Simulation summary

O vacancy close to the o-Hf₀.₅Zr₀.₅O₂(100)/a-Al₂O₃ heterointerface, 0.7 Å into the amorphous Al2O3 from interface 1, total charge +1, reaction: H in the O vacancy → the vacancy + H on a nearby anion / HISS + transition-state theory with a kT/h prefactor (remark: one path at one site in one model; not checked against measurements) / log10 of the zero-point-corrected forward rate per second (at 125 °C): -34.4 / log10 of the zero-point-corrected forward rate per second (at 400 °C): -14.9 / log10 of the zero-point-corrected reverse rate per second (at 125 °C): 9.1 / log10 of the zero-point-corrected reverse rate per second (at 400 °C): 10.9